{"formula": "the gas-phase dissociation BF3(thf)⁺ (in loosely held pieces) → BF2(thf) + F⁺", "case": "thf: tetrahydrofuran", "xc": "ωB97M-V//ωB97X-D3(BJ)", "remark": "not checked against measurements", "0 K dissociation energy [eV]": 15.17}
{"formula": "free pair of neutral manganese and krypton atoms", "case": "lowest electronic state found, head-on collision, vs. center-of-mass energy", "xc": "scalar-relativistic ωB97M-V", "remark": "not checked against measurements", "distance of closest approach r_0 at E = 1000 eV [Å]": 0.569, "distance of closest approach r_0 at E = 3000 eV [Å]": 0.3933}
{"formula": "free-standing (001)-oriented anatase TiO2 film (I41/amd, 6 cation layers thick)", "case": "uncapped, biaxial strain: -2%", "xc": "r²SCAN+rVV10", "remark": "not checked against measurements", "average surface M–O_2c bond length [Å]": 1.94, "average Bader charge on surface O atoms bonded to 2 cations [e]": -1.11, "average surface M–O_3c bond length [Å]": 1.93, "average Bader charge on surface O atoms bonded to 3 cations [e]": -1.19}
{"formula": "first intermediate in the cleavage of the B–O bond of the B2O3 cluster model B(OH)2-OB(OH)2 by H3PO4 in aqueous solution", "case": "3 further explicit waters, etchant at 1 mol/L, associative path; at this point: adduct", "xc": "B3LYP-D4/C-PCM", "distance between the central B and the leaving O [Å]": 1.459}